Computed values

Crystal & Symmetry & Theory & Result \\
\hline
La$_{2}$Pd$_{3}$Al$_{5}$ & Ibam, orthorhombic & r2SCAN meta-GGA & interband ε2 (0.5 eV) 83; interband ε2 (0.75 eV) 61; interband ε2 (1 eV) 41; interband ε2 (1.25 eV) 26; interband ε2 (1.5 eV) 21; interband ε2 (2 eV) 14 \\
PtAu$_{2}$Sb$_{6}$ & P-31m, trigonal & r2SCAN+rVV10 & interband ε2 (3 eV) 14; interband ε2 (5 eV) 5.6 \\
SrRhAgP & P4/nmm, tetragonal & r2SCAN meta-GGA & interband ε2 (3 eV) 6.2; interband ε2 (5 eV) 4.8 \\
Ba4Pd2O & I4/mmm & r2SCAN meta-GGA & interband ε2 (0.5 eV) 36; interband ε2 (0.75 eV) 23; interband ε2 (1 eV) 11; interband ε2 (1.25 eV) 3.8; interband ε2 (1.5 eV) 3.0; interband ε2 (2 eV) 11 \\
YAlB$_{4}$ & Pbam, orthorhombic & r2SCAN meta-GGA & interband ε2 (0.5 eV) 85; interband ε2 (0.75 eV) 42; interband ε2 (1 eV) 25; interband ε2 (1.25 eV) 16; interband ε2 (1.5 eV) 14; interband ε2 (2 eV) 9.6 \\
Zr2Si & P-62m & r2SCAN meta-GGA & interband ε2 (0.5 eV) 45; interband ε2 (0.75 eV) 22; interband ε2 (1 eV) 24; interband ε2 (1.25 eV) 34; interband ε2 (1.5 eV) 37; interband ε2 (2 eV) 24 \\
Y$_{2}$IrPd & P4/mmm, tetragonal & r2SCAN meta-GGA & interband ε2 (3 eV) 7.7; interband ε2 (5 eV) 11 \\
ZrRh & Cmcm & r2SCAN meta-GGA & interband ε2 (0.5 eV) 40; interband ε2 (0.75 eV) 41; interband ε2 (1 eV) 37; interband ε2 (1.25 eV) 31; interband ε2 (1.5 eV) 28; interband ε2 (2 eV) 20 \\
SrNiGe & Pnma, orthorhombic & r2SCAN meta-GGA & interband ε2 (3 eV) 6.8; interband ε2 (5 eV) 5.1 \\
ScNi$_{4}$Cd & F-43m, cubic & r2SCAN meta-GGA & interband ε2 (3 eV) 11; interband ε2 (5 eV) 8.4 \\
Cu$_{5}$AlSi$_{2}$ & Pbam, orthorhombic & r2SCAN meta-GGA & interband ε2 (3 eV) 11; interband ε2 (5 eV) 7.8 \\
Ti$_{2}$IrPdCu$_{2}$Ga$_{2}$ & P-4m2, tetragonal & r2SCAN meta-GGA & interband ε2 (0.5 eV) 16; interband ε2 (0.75 eV) 5.3; interband ε2 (1 eV) 30; interband ε2 (1.25 eV) 31; interband ε2 (1.5 eV) 23; interband ε2 (2 eV) 23 \\